Computed values

ωB97M-V//PBE0-D3(BJ) predicts that the gas-phase reaction MnCp(CO)2(py) → MnCp(CO)2 + pyridine (py: pyridine) (remark: this method missed its lab check; unsure, as CCSD(T) disagrees; a ground state's spin is unsure) has a bond dissociation enthalpy (BDE) at 298 K of 117.6 kJ/mol, a Δ<sub>r</sub>G (298 K, 1 bar) of 57 kJ/mol, a Δ<sub>r</sub>G (500 K, 1 bar) of 14 kJ/mol and a Δ<sub>r</sub>G (700 K, 1 bar) of -28 kJ/mol.
PBE0-D3(BJ) gives the gas-phase reaction Hf(allyl)(NMe2)3 → Hf(NMe2)3 + allyl (remark: not checked against measurements) a bond dissociation enthalpy (BDE) at 298 K of 272.6 kJ/mol and an entropy change of the reaction at 298 K and 1 bar of 182 J/(mol K).
r2SCAN-D4//PBE0-D3(BJ) predicts that the gas-phase reaction Nb(NtBu)F3 → Nb(NtBu)F2 + F (remark: not checked against measurements) has a bond dissociation enthalpy (BDE) at 298 K of 606.1 kJ/mol.
ωB97M(2)//PBE0-D3(BJ) gives the gas-phase reaction SbCl2I → SbCl2 + I a bond dissociation enthalpy (BDE) at 298 K of 210.2 kJ/mol.